DFT results

HSE03 run on YScFe₂CGe₂(010) surface (#8), 5.8 Å thick film finished: calculated band gap Eg = 0.00 eV
HISS run on RuNbO₄(110) surface (#109), 9.6 Å thick film (remark: doubtful) finished: calculated band gap Eg = 2.08 eV